The reaction OH* + tBuCOOH → O2CtBu* + H2O (tBuCOOH = pivalic acid) on amorphous HfO2 film surface with an areal OH density of 6.7/nm² (1.19 nm² cell, gas at 10 Pa) was studied in transition-state theory on ωB97M-V//r2SCAN+rVV10 (remark: not checked against measurements; an upper limit; one patch of a glass that a learned potential made; other bonds change too; with estimated vibrations), where its Ea,des of the gaseous product at 250 °C (Arrhenius) equals 1.01 eV and its log10 k in s⁻¹ for the product desorption step at 250 °C equals 6.3.